orthorhombic ordered In0.8Ga0.2P0.6Sb0.4 (space group F222), substitutional Bi impurity at the Sb site (Bi_Sb), 1 in 6
functional: r²SCAN
substitutional energy: 0.51 eV